r2SCAN run on IrPtO4 in P2/m, No. 10 finished: density of states at the Fermi level with spin-orbit coupling = 0.17 per eV per atom, cohesive energy including spin-orbit coupling = 4.61 eV atom⁻¹